Simulation summary

Formula  System  Method  Hirshfeld charge on the NH2 group [e]  Least positive Hirshfeld charge on one CH2 group [e]  Most positive Hirshfeld charge on one CH2 group [e]  Hirshfeld charge on the Si atom [e]  Hirshfeld charge on each O atom [e]  Hirshfeld charge on each CH3 group [e]
gaseous APTES  name: (3-aminopropyl)triethoxysilane  ωB97X-D3(BJ)  -0.06  -0.08  0.10  0.50  -0.26  0.02